First-principles data

Within optB88-vdW//rev-vdW-DF2, C2H4* → CH2CH* + H* on Rh(111) already carrying 4.0 × 10¹⁴ C adatoms/cm² (lateral cell area: 1.01 nm²) (remark: not checked against measurements) is found to have a ΔE_rxn (species adsorbed separately) of 0.29 eV.

Within scalar-relativistic CCSD(T), the Si + Te system (two neutral atoms in free space) (lowest-lying state found, central collision (b = 0), energy in the centre-of-mass frame) (remark: not checked against measurements) is found to have a r_min(E = 1000 eV) of 0.558 Å and a r_min(E = 3000 eV) of 0.3753 Å.

The reaction Si3H8(g) + H* → SiH3* + Si2H6(g) (exchange with a surface group; the molecule's Si atom gives one of its own H atoms to the leaving group, and takes the surface's) at a surface Si atom on H-covered pseudomorphic Si0.5Ge0.5(001)-2×1 with the in-plane lattice of Si, film strain −2.0% (lateral cell area of 2.36 nm²) was studied in r2SCAN+rVV10 (remark: not checked against measurements; a higher saddle may lie on the way; one random arrangement of the alloy), where its activation energy with respect to the adsorbed reactant equals 1.95 eV, its transition-state energy relative to the separated reactants equals 1.51 eV, its ΔE‡_rev (adsorbed products) equals 1.95 eV and its ΔE‡_overall, largest rise from any state to a subsequent one, desorption step included equals 1.95 eV.

the Ru(10-11) surface reaction H* + Al(CH3)* → CH4* + Al* was studied in harmonic transition-state theory on rev-vdW-DF2 (remark: this method missed its lab check on barriers; a lower path, on which other bonds change too, may exist), where its log₁₀(k1/s⁻¹), forward step, per site with θ = 1 for each adsorbed reactant, T = 200 °C equals -5.2, its log₁₀(k1/s⁻¹), forward step, per site with θ = 1 for each adsorbed reactant, T = 300 °C equals -2.0, its log₁₀(k1/s⁻¹), forward step, per site with θ = 1 for each adsorbed reactant, T = 400 °C equals 0.2 and its log10 kb (s⁻¹ per site, unit coverages) at 300 °C equals 2.1.

A Zn atom (bonded to 4 O; to 5 O without the defect; 3.99 Å from the defect) at an O vacancy holding two H (charge 0; as two H on metals; the missing O was bonded to 2 In and 2 Zn; nearest metals Zn at 2.1 Å, Zn at 2.2 Å, In at 2.2 Å, In at 2.5 Å and Zn at 3.5 Å) in amorphous In-Ga-Zn-O (In:Ga:Zn = 1:1:2) was studied in DFT (r2SCAN) (remark: not checked against measurements; a learned potential made the glass; with the core hole its sign may differ), where its initial-state chemical shift of the Zn 1s binding energy from its mean in the defect-free film equals 0.00 eV and its Zn 1s binding energy shift without final-state effects, relative to the same atom in the absence of the defect equals 0.01 eV.

lithium tantalate [R3c, #161] (LiNbO3 prototype, [10-10] compression, all other stresses zero) was studied in DFT (r2SCAN) (remark: past the first instability in r2SCAN), where its lateral strain ε_lat normal to the plane containing the load axis and [-12-10] at 18% longitudinal compressive strain equals 6.2 %, its lateral strain ε_lat normal to the plane containing the load axis and [-12-10] at 20% longitudinal compressive strain equals 7.1 %, its lateral strain ε_lat normal to the plane containing the load axis and [-12-10] at 21% longitudinal compressive strain equals 7.7 % and its lateral strain ε_lat normal to the plane containing the load axis and [-12-10] at 21.5% longitudinal compressive strain equals 7.9 %.

The reaction Si-F + HBr → Si-Br + HF of one molecule with one Si-F bond in fluorosilicate glass (SiOF) with 7% F (modelled as Si36F8O68) (at the bond with the lowest transition state found) was studied in PBE0-D3(BJ) on r2SCAN+rVV10 geometries (remark: barely checked against measurements; the glass is a bond-switching model; probably about 0.2 eV too low, to judge by coupled cluster on molecules), where its ΔE‡ relative to the molecule's lowest minimum beside the bond equals 1.89 eV.

the gas-phase dissociation Mn(MeCp)(CO)3 → Mn(CO)3 + MeCp was studied in ωB97M-V//ωB97X-D3(BJ) (remark: not checked against measurements; the double hybrid and the other functionals disagree), where its BDE at 0 K equals 4.64 eV.

Within RPBE on r2SCAN geometries, shear displacement of 1/2[1-11] across the (121) slip plane in copper dialuminide [I4/mcm, #140] (interplanar spacing 1.17 Å at the slip plane) (remark: not checked against measurements) is found to have an unstable stacking fault energy γ_usf with in-plane relaxation also allowed of 743 mJ/m².

Within DFT (r2SCAN), a Ga atom (bonded to 4 O; 2.76 Å from the defect) at interstitial H (charge -1; as a hydroxyl; nearest metals Ga at 2.3 Å, Zn at 2.4 Å, Zn at 2.7 Å, Ga at 2.8 Å and In at 2.9 Å) in low-density a-InGaZnO4 (ρ = 5.53 g/cm³) (remark: not checked against measurements; a learned potential made the glass; metals trap two of the electrons, and in HSE06 such forms are almost never as stable as charge +1; without the cell's charged background, about 0.2 eV higher per unit of positive charge; with the core hole its sign may differ) is found to have an initial-state chemical shift of the Ga 1s binding energy from its mean in the defect-free film of 0.14 eV and a Ga 1s binding energy shift without final-state effects, relative to the same atom in the absence of the defect of 0.32 eV.

The reaction HF(g) → HF(surface, split or whole) on HF-adsorbed a-HfO2 (15.1 HF/nm², initially bare surface) (A = 1.20 nm² per surface cell) was studied in RPBE//r2SCAN+rVV10 (remark: not checked against measurements; a rebuilt layer, which a real surface needn't reach; one patch of a glass that a learned potential made), where its mean ΔE_rxn from zero up to this coverage equals -0.89 eV and its ΔEr averaged over the coverage interval starting at 10.0 nm⁻² and ending at this coverage equals -0.65 eV.

the gas-phase reaction CH3OH → CH2OH + H was studied in ωB97M-V//PBE0-D3(BJ) (remark: not checked against measurements), where its enthalpy of reaction at 298 K equals 398.3 kJ mol⁻¹.

gaseous Nb(vinyl)Cl4 (name: tetrachloro(vinyl)niobium) was studied in ωB97M-V without VV10//ωB97X-D3(BJ), where its permanent dipole moment (PDM) equals 1.63 D.

the gas-phase dissociative ionization e⁻ + SiF2(NEt2) → SiF(NEt2) + F⁺ + 2 e⁻ was studied in ωB97M-V//ωB97X-D3(BJ) (remark: not checked against measurements), where its thermochemical onset at 0 K equals 21.76 eV.

Within optB88-vdW//rev-vdW-DF2, CH3 adsorbed on Si-terminated IrSi(011) (axes b < a < c) (remark: the same calculation in rev-vdW-DF2 missed its lab check on binding energies) is found to have a ΔG_ads (harmonic approximation, 200 °C, 10 Pa) of -1.42 eV, a ΔG_ads (harmonic approximation, 300 °C, 10 Pa) of -1.19 eV and a ΔG_ads (harmonic approximation, 400 °C, 10 Pa) of -0.96 eV.

Within DFT (PBEsol), lanthanum-doped wurtzite GaN (16.7% of cation sites) ((0001) thin film under 0% biaxial strain, one quasirandom Ga40La8N48 supercell) (remark: the same calculation in HSE06 missed its lab check) is found to have a computed E_gap (counting any defect levels) of 1.24 eV.